First-principles data

Q: What does PBE give for Sn13Ni4Ca7 (P4/m)?
A: The magnetic moment per atom is 0.00 μB per atom.

Q: What does PBEsol give for Co6GeSi5 (Pmm2) (-0.75% uniaxial strain along [001])?
A: The magnetic moment per atom is 0.19 μB per atom.

Task: estimate the HSE06 result for Cr4BiLiO8 (Imm2).
Answer: magnetic moment per atom 0.00 μB per atom

Q: What does PBE give for V3S4 (C2/m) (spins ferromagnetic)?
A: The magnetic moment per atom is 0.28 μB per atom.

Q: What does PBEsol give for VTiO4 (Pnc2) (-3.6% biaxial strain in the (100) plane, other dimensions held)?
A: The magnetic moment per atom is 0.17 μB per atom.

Task: estimate the PBEsol result for MnCaO3 (Pnma) (spins ferromagnetic).
Answer: magnetic moment per atom 0.60 μB per atom

Q: What does PBE give for Mn2PCl (Cm) (+1.2% biaxial strain in the (001) plane)?
A: The magnetic moment per atom is 0.00 μB per atom.

Q: What does r2SCAN give for MnS (Cmc2_1) (+1.5% uniaxial strain along [100])?
A: The magnetic moment per atom is 0.00 μB per atom.

Q: What does PBE give for CoCuSr2O6 (P4/mmm) (+2% uniaxial strain along [100])?
A: The magnetic moment per atom is 0.31 μB per atom.

Task: estimate the r2SCAN result for Cr6LiNa2O13 (C2/m).
Answer: magnetic moment per atom 0.59 μB per atom

Task: estimate the revPBE result for Co2Ir (Immm).
Answer: magnetic moment per atom 0.00 μB per atom

Q: What does LDA give for ReSnSe4 (P2/m)?
A: The magnetic moment per atom is 0.03 μB per atom.

Q: What does PBE give for ErCo4Si (P-6m2)?
A: The magnetic moment per atom is 1.15 μB per atom.

Q: What does LDA give for Cr2Cu2PAs (P4mm) (+5.4% shear strain between [110] and [001])?
A: The magnetic moment per atom is 0.03 μB per atom.

Task: estimate the PBEsol result for FeKSe2 (C2/c) (+2% biaxial strain in the (001) plane).
Answer: magnetic moment per atom 0.00 μB per atom

Task: estimate the vdW-DF result for AlCo2Ni (P21/m) (on the lattice of IrCo2Ni).
Answer: magnetic moment per atom 0.69 μB per atom